InGa4Bi (P6/mmm, no. 191); r2SCAN; interband ε2 at 0.5 eV: 102; interband ε2 at 0.75 eV: 80; interband ε2 at 1 eV: 66; interband ε2 at 1.25 eV: 51; interband ε2 at 1.5 eV: 43; interband ε2 at 2 eV: 34
Tl2UF6 (Immm); r2SCAN+U; distance to the convex hull: 6 meV per atom; crystal density: 7.38 g/cc
potassium copper phosphate (KCuPO4) (Cmce, no. 64); r2SCAN+U; average QTAIM charge of K: 0.89 e; average QTAIM charge of Cu: 1.23 e; average QTAIM charge of P: 3.85 e; average QTAIM charge of O: -1.49 e
NiCr(PO4)2 (P21/m, no. 11); r2SCAN+U; Pugh ratio (K/G): 0.98; longitudinal sound velocity vL: 5.96 km/s; transverse sound velocity: 3.92 km/s; average sound velocity: 4.30 km/s; ΘD: 576 K; minimum phonon thermal conductivity: 1.6 W/(m K)
CuZn2GaTe4 (I-42m, no. 121); r2SCAN+rVV10 shifted to the HSE06 gap; calculated absorption edge offset above Eg: 0.06 eV; absorption threshold for vertical transitions at α = 10 μm⁻¹: 2.52 eV; absorption coefficient at 589 nm from direct transitions: 3.6 per μm; theoretical maximum power conversion efficiency of a 0.5 μm thick solar cell from direct absorption: 25.4 %
ReGe2 (C2/m); r2SCAN; ρλ along the worst axis: 60.0 ×10⁻¹⁶ Ω m²
ZrCu5Zn7 (Imm2, no. 44); r2SCAN; bulk modulus: 127 GPa
Sc6GeAs2S3 (C2/m, no. 12); r2SCAN; C_abs/V of a small sphere in water (400–700 nm): 16 μm²/μm³; C_abs/V of a small sphere in water (700–1350 nm): 12 μm²/μm³
Cs3K3CoF8 (C2/m, no. 12); r2SCAN+U; distance to the convex hull: 57 meV per atom; crystal density: 3.62 g/cc
CaZrSb2 (R-3m, no. 166); r2SCAN+rVV10; interband ε2 at 3 eV: 11; interband ε2 at 5 eV: 7.9
MnNi4Sn (C2/m, no. 12); r2SCAN; abs(m_spin) on Mn (SOC): 3.55 μ_B
Ti3Nb3Ir2 (R32, no. 155); r2SCAN; heat of formation: -0.58 eV per atom
ZrTi2Te (Cmcm, no. 63); r2SCAN; calculated electronic band gap Eg with SOC included: 0.00 eV
Nb3PSe3 (P63/m); r2SCAN; N_4d(EF) of Nb in states/(eV·Nb atom): 0.79; N_3p(EF) of P in states/(eV·P atom): 0.10; N_4p(EF) of Se in states/(eV·Se atom): 0.14
Ca12Bi4PN3 (Im-3m, no. 229); r2SCAN+rVV10; N quadrupolar asymmetry parameter ηQ: 0.00; N quadrupolar coupling magnitude: 0.857 MHz; highest nuclear quadrupole resonance frequency of nitrogen: 0.643 MHz
Ni2PdGe4 (R-3m, no. 166); r2SCAN; G-modulus: 53.6 GPa; modulus of elasticity in tension: 142 GPa; Poisson's ratio ν: 0.33; crystal density: 8.03 g/cc; bulk modulus −V(∂P/∂V): 136 GPa; universal anisotropy factor AU: 0.55
C3H4FeO5 (Pc, no. 7); HSE06; calculated energy gap: 2.93 eV
FeHBr4 (Cc, no. 9); r2SCAN+U+rVV10; total magnetic moment per atom: 0.00 Bohr magnetons per atom
MnGa4Al (I4/mcm, no. 140); r2SCAN; ωp: 3.48 eV; rms Fermi velocity ⟨v_F²⟩^(1/2): 4.12 ×10⁵ m/s; resistivity–mean free path product (ρλ): 18.2 ×10⁻¹⁶ Ω m²; smallest principal plasma frequency: 2.80 eV; plasma frequency along the direction where it is highest: 3.78 eV; figure of merit ρλ along the optimal transport axis: 16.0 ×10⁻¹⁶ Ω m²
SrSc5In3 (P63/mcm, no. 193); r2SCAN; relative change in magnetic moment per unit volumetric strain, (dM/M)/(dV/V): 0.31; bulk modulus −V(∂P/∂V): 57.2 GPa
NaAcCd2O4 (I4/mmm, no. 139); HSE06; calculated energy gap: 1.15 eV
Sc2VCo3 (P63/mmc, no. 194); r2SCAN; C_abs/V of a small sphere in water (400–700 nm): 10 μm²/μm³; C_abs/V of a small sphere in water (700–1350 nm): 4.2 μm²/μm³
Ca3Cr3N5 (P-1, no. 2); r2SCAN; average QTAIM charge of Ca: 1.43 e; average QTAIM charge of Cr: 1.35 e; average QTAIM charge of N: -1.67 e
LaAu2Ga3 (C2/m, no. 12); r2SCAN; real part of the dielectric function at 633 nm: -4.8; imaginary permittivity ε″ at 633 nm: 20
NaDyCu2F8 (I422, no. 97); r2SCAN; shortest Cu–F bond length: 1.89 Å; shortest Dy–F bond length: 2.27 Å; shortest Na–F bond length: 2.39 Å
Y3Pt2Sn4 (C2/m, no. 12); r2SCAN; ρλ along the worst axis: 44.2 ×10⁻¹⁶ Ω m²
Pt2NiGe (Fmmm, no. 69); HSE06; calculated electronic band gap Eg with SOC included: 0.00 eV
La3RhSi3 (C2/m, no. 12); r2SCAN; n(La 5d) per atom summed over filled states: 2.2; normalized first moment of the occupied La 5d projected density of states about EF: -2.05 eV; n(La 4f) per atom summed over filled states: 0.2; normalized first moment of the occupied La 4f projected density of states about EF: -1.62 eV; n(Rh 4d) per atom summed over filled states: 8.3; normalized first moment of the occupied Rh 4d projected density of states about EF: -2.78 eV
Ba2Tb2Co4O11 (P2, no. 3); r2SCAN+U (remark: metallic, and in good metals electrons carry most of the heat); Pugh ratio (K/G): 2.04; longitudinal sound velocity vL: 5.88 km/s; transverse sound velocity: 3.20 km/s; average sound velocity: 3.57 km/s; ΘD: 464 K; minimum phonon thermal conductivity: 1.3 W/(m K)
Y3Zn2In3 (Cmcm, no. 63); r2SCAN; average QTAIM charge of Y: 1.55 e; average QTAIM charge of Zn: -0.73 e; average QTAIM charge of In: -1.06 e
Ni4TiGeO8 (F-43m, no. 216); r2SCAN+U; band gap pressure coefficient: 20.7 meV/GPa; calculated hydrostatic deformation potential of the gap (dE_g/dlnV): -4.17 eV; calculated volume deformation potential of the minimum direct band gap: -4.17 eV; relative change in magnetic moment per unit volumetric strain, (dM/M)/(dV/V): 0.06; bulk modulus −V(∂P/∂V): 201 GPa
Zr3Cu6Ga5 (Immm, no. 71); r2SCAN; density of states at the Fermi level: 0.37 per eV per atom